| crystal | symmetry | case | functional | remark | formation energy per atom [eV atom⁻¹] |
|---|---|---|---|---|---|
| LaY₂Lu₃O₉ | Cm | - | HSE | - | -3.65 |
| WVS₄ | R3m | - | rev-vdW-DF2 | - | -1.01 |
| Sr₂PtNiO₆ | R-3 | - | GGA-PBEsol | - | -1.57 |
| Mn₃Pt | Pm-3n | - | WC | not the ground state | 0.06 |
| CdAlPS | R3m | - | RPA@r2SCAN | - | -0.84 |
| Ti2Mn2VNiAl2 | P-4m2 | - | TM | doubtful: it includes the strain energy of another functional's geometry | -0.26 |
| Pb7S5SeTe | R3m | - | r²SCAN | - | -0.64 |
| SnGe₉ | I-4m2 | - | mBEEF | doubtful: it includes the strain energy of another functional's geometry | 0.04 |
| Cd₂Al₂Te₄Se | P-3m1 | - | vdW-DF-cx | - | -0.38 |
| In₂PbF₄ | I4/mmm | - | rev-vdW-DF2 | - | -2.08 |
| ZnPbSSe | R3m | - | GGA-PBEsol | - | -0.46 |
| Zr₃NbC₂N₂ | R-3m | - | optPBE-vdW | - | -1.39 |
| NdNi₄Cu | Cmmm | - | SevenNet-l3i5 (machine-learned potential) | - | -0.29 |
| HfNiC₂ | P4/nmm | - | rev-vdW-DF2 | - | -0.35 |
| Zr2IClBr4 | Cm | Cm order with 33% unlike pairs | rev-vdW-DF2 | doubtful: it relaxed to a cell whose proportions differ from the given one's by over 8% | -1.64 |
| Cd₄SSe₂Te | R3m | - | PET-MAD-S 1.6 (machine-learned potential) | - | -0.60 |